DFT results

compound	symmetry	method	result
YNi2Sb2	P4/nmm	r2SCAN	C$_{abs}$/V of a small sphere in water (400–700 nm) 18 μm²/μm³; C$_{abs}$/V of a small sphere in water (700–1350 nm) 6.8 μm²/μm³
Ni$_{5}$Cu$_{7}$	C2/m, No. 12	r2SCAN	NN Ni–Cu separation 2.45 Å; nearest-neighbour Ni–Ni distance 2.45 Å; nearest-neighbour Cu–Cu distance 2.48 Å
Ca$_{2}$PdZn$_{2}$	Immm, No. 71	r2SCAN	11 component of the elastic stiffness tensor in Voigt notation 104 GPa; 12 component of the elastic stiffness tensor in Voigt notation 68.5 GPa; 13 component of the elastic stiffness tensor in Voigt notation 25.5 GPa; 22 component of the elastic stiffness tensor in Voigt notation 81.7 GPa; 23 component of the elastic stiffness tensor in Voigt notation 21.2 GPa; 33 component of the elastic stiffness tensor in Voigt notation 78.3 GPa
MgIn$_{12}$Bi$_{6}$	R$\bar{3}$m, No. 166	r²SCAN+rVV10	width of the hyperbolic region 0.00 eV; mean imaginary dielectric constant ε₂ due to interband transitions at wavelengths of 800 to 2500 nm 95
Fe$_{2}$Rh$_{3}$Cu	P$\bar{3}$m1, No. 164	r2SCAN	mean atoms-in-molecules (AIM) basin volume for Fe 10.1 Å³; mean atoms-in-molecules (AIM) basin volume for Rh 16.0 Å³; mean atoms-in-molecules (AIM) basin volume for Cu 10.7 Å³
LaRh$_{6}$Ge$_{3}$Sb	P$\bar{6}$m2, No. 187	r2SCAN	ΔH$_{f}$ -0.73 eV/atom
C$_{15}$H$_{13}$N$_{3}$	P$\bar{1}$, No. 2	r²SCAN+rVV10	computed E$_{g}$ 3.14 eV
ZrGe$_{2}$O$_{6}$	P$\bar{3}$1m, No. 162	r2SCAN	hole effective mass m$_{h}$* in the (001) plane 5.0 m_0; c-axis hole mass m$_{h}$,c 1.1 m_0
FeCo$_{5}$Pt$_{12}$	Cmmm, No. 65	r2SCAN	per-atom electron population of the occupied Fe(3d) states 6.4; occupied Fe 3d band centre relative to E$_{F}$ -3.84 eV; per-atom electron population of the occupied Co(3d) states 7.6; occupied Co 3d band centre relative to E$_{F}$ -2.75 eV; per-atom electron population of the occupied Pt(5d) states 9.0; occupied Pt 5d band centre relative to E$_{F}$ -3.48 eV
CsAu$_{3}$Si	C2/m, No. 12	r2SCAN	C$_{abs}$/V of a small sphere in water (400–700 nm) 18 μm²/μm³; C$_{abs}$/V of a small sphere in water (700–1350 nm) 7.3 μm²/μm³
CaInSn	P6$_{3}$/mmc, No. 194	r2SCAN	CIELAB lightness L* 81; a* value -2; CIELAB b* 1; CIELAB chroma 2
Rb$_{2}$Mg(H$_{2}$P$_{2}$O$_{7}$)$_{2}$·2H$_{2}$O	P$\bar{1}$, No. 2	r2SCAN	per-atom electron population of the occupied Rb(4p) states 6.0; Rb 4p-band center vs. VBM (occupied states) -7.96 eV; per-atom electron population of the occupied H(1s) states 0.4; H 1s-band center vs. VBM (occupied states) -6.79 eV; per-atom electron population of the occupied P(3p) states 1.1; P 3p-band center vs. VBM (occupied states) -5.10 eV